Q: What does HSE06 ΔSCF on r²SCAN geometries give for C-site B in 4H-carborundum (space group P63mc) (4H polytype, charge -1, on the C site with 4 Si at 1.89 Å, atom: B with 4 Si at 1.91 Å, part of the defect) (remark: such values missed their lab check, which had only other elements)?
A: The B 1s core-level shift with respect to B_Si in the -1 charge state is -4.02 eV.

Q: What does PBEsol ΔSCF on r²SCAN geometries give for Si-site P complexed with Si-site B in orthorhombic Si2N2O (disilicon dinitride oxide) (space group Cmc21) (charge 0, atom: B with 3 N at 1.48 to 1.49 Å, part of the defect) (remark: such values missed their lab check, which had only other elements)?
A: The B 1s core-level shift with respect to B_Si in the -1 charge state is 0.23 eV.

Task: estimate the PBEsol ΔSCF on r²SCAN+rVV10 geometries result for a B atom (in BCl2; bonded to 2 Cl, and to O of the surface) of reacted BCl3 (split into BCl2 (on O and Ru) and Cl (on Ru)) on O-precovered Ru(0001) (0.25 ML, hcp sites, 2×2) (coverage 0.99 per nm²) (remark: not checked against measurements; other products may be lower).
Answer: boron 1s core-electron binding energy shift (ΔCEBE) from B bonded to 3 Cl in gaseous BCl3, after addition of the work function of the surface without adsorbate -3.25 eV

Q: What does HSE06 ΔSCF on r²SCAN+rVV10 geometries give for a B atom (in BCl2; bonded to 2 Cl, and to O of the surface) of reacted BCl3 (split into BCl2 (on O) and Cl (on Si)) on amorphous SiO2 bearing 4.1 fluorine atoms per square nanometer (coverage 0.69 per nm²) (remark: not checked against measurements; one small patch, and a learned potential made the glass; the surface is metastable, as it has a lower form; other products may be lower)?
A: The XPS chemical shift of B 1s vs. B bonded to 3 Cl in BCl3(g) is -0.35 eV.

Task: estimate the r²SCAN ΔSCF result for a missing B atom in h-boron nitride (space group P63/mmc) (at the measured lattice, charge -3, atom: B with 4 N at 1.50 to 1.66 Å, 2.9 Å from the defect) (remark: such values missed their lab check, which had only other elements).
Answer: B 1s core-level shift (CLS) referenced to the ideal bulk crystal -2.61 eV, initial-state contribution to the B 1s core-level shift relative to the perfect crystal -2.52 eV and final-state relaxation contribution to the B 1s BE shift from the perfect-lattice value -0.09 eV

Q: What does PBEsol ΔSCF on r²SCAN+rVV10 geometries give for a B atom (in B2H6; bonded to 4 H, and to Hf of the surface) of reacted B2H6 (rearranged) on clean (-111) face of HfO2 in the monoclinic phase (coverage 0.76 per nm²) (remark: not checked against measurements; other products may be lower)?
A: The B 1s BE shift (reference: B attached to B and 4 H in B2H6 vapor) is -3.22 eV.

Task: estimate the RPBE ΔSCF on r²SCAN+rVV10 geometries result for a B atom (in B2H4; bonded to 2 H and B, and to O and Ir of the surface) of reacted B2H6 (split into B2H4 (on Ir and O) and 2 × H (on Ir)) on Ir(111)-(2×2) with 0.25 ML of O in fcc sites (coverage 0.98 per nm²) (remark: not checked against measurements; other products may be lower).
Answer: B 1s core-level shift relative to B bonded to 4 H and one B in gas-phase B2H6 after adding the work function of the adsorbate-free surface -1.42 eV

Q: What does HSE06 ΔSCF on r²SCAN+rVV10 geometries give for a B atom (in B2H6; bonded to 4 H) of reacted B2H6 (rearranged) on bare Si(100), with buckled dimers (p(2×2)) (coverage 0.85 per nm²) (remark: not checked against measurements; other products may be lower)?
A: The B 1s BE shift (reference: B attached to B and 4 H in B2H6 vapor) is -2.54 eV.